First-principles data

pristine Ru(0001), surface Ru atom (bonded to 9 Ru, and to Cl of the adsorbate; level with the adsorbate-free surface's top heavy atom; one of 3 alike) beside reacted AlMeCl2 (split into CH3AlCl (on Ru) and Cl (on Ru)), coverage 0.99 × 10¹⁴ cm⁻²; r2SCAN ΔSCF on r2SCAN+rVV10 geometries (remark: its lab check passed, but had no case like this; other products may be lower); Ru 3d5/2 binding energy (referenced to the Fermi level, calibrated to one measured line): 279.74 eV; E$_B$(Ru 3d5/2) − E$_B$(substrate Ru 3d5/2): -0.26 eV; Ru 3d5/2 BE shift from the substrate line (initial-state part only): -0.20 eV; final-state relaxation term in BE(Ru 3d5/2) − BE(substrate Ru 3d5/2): -0.06 eV